r2SCAN meta-GGA gives neutral Cu on the P site (CuP) in YCuP in P6₃/mmc (24-site supercell, all Δμ = 0 relative to the elemental phases) a formation energy of 3.5 eV. SevenNet-l3i5+D3(BJ) (machine-learned potential) predicts that a neutral missing Se atom (VSe) (6-fold site) in Sb₆Se₄Te₅ in P1̄ (30-site supercell, all Δμ = 0 relative to the elemental phases) has a formation energy of 1.7 eV. GGA-PBEsol gives a neutral missing P atom (VP) (next to 2 Al and 2 Ga) in Ga₃Al₄P₇ in R3 (28-site supercell, all Δμ = 0 relative to the elemental phases) a formation energy of 3.8 eV. HSE06 hybrid DFT predicts that a neutral missing Mo atom (VMo) in Chevrel-phase NaMo₆Se₈ (30-site supercell, all Δμ = 0 relative to the elemental phases) (remark: doubtful: it includes the strain energy of another functional's geometry) has a formation energy of 2.6 eV.